DFT results

Crystal & System & Functional & Remark & Result \\
\hline
bare Mo(110) & reaction [C4H9S]* + InMe3 → Me* + [C4H9S]InMe2 (InMe3 = trimethylindium) at a full inhibitor layer of butanethiol (bound by BuSH → C4H9S* + ½ H2; 5.9 per nm²), 1.54 nm² cell, gas at 10 Pa & transition-state theory on optB88-vdW//r2SCAN+rVV10 & not checked against measurements; from a constrained structure, not a true saddle; the top may be a constrained point on the way into the layer; with estimated vibrations & Arrhenius activation energy of the reaction from the adsorbed state (250 °C) 3.27 eV; log10 of the rate constant of the reaction from the adsorbed state in s⁻¹ (250 °C) -19.4; log10 of the reaction probability per collision (250 °C) -31.6 \\
clean ruthenium (0001) surface & reaction Ru(EtCp)2 → C14H17Ru* + H* (by C-H scission; Ru(EtCp)2 = bis(ethylcyclopentadienyl)ruthenium) at a full inhibitor layer of ethanol (bound by EtOH → C2H5O* + ½ H2; 5.7 per nm²), less one molecule per cell,, supercell area 1.57 nm², p$_{gas}$ = 10 Pa & transition-state theory on r2SCAN+rVV10 & not checked against measurements; an unconfirmed saddle; the inhibitors move aside, over an unknown barrier; with estimated vibrations & Arrhenius activation energy of the reaction from the adsorbed state (250 °C) 0.48 eV; log10 of the prefactor of the reaction from the adsorbed state in s⁻¹ (250 °C) 12.8; log10 of the rate constant of the reaction from the adsorbed state in s⁻¹ (250 °C) 8.2; log10 of the reverse rate constant in s⁻¹ (250 °C) 9.6; log10 of the reaction probability per collision (250 °C) -4.3 \\